Computed values

Q: What does r2SCAN give for MoPdGa in P-6m2?
A: The (ρλ)_ab is 9.269 10⁻¹⁶ Ω m² and the bulk resistivity × MFP, c direction is 6.817 10⁻¹⁶ Ω m².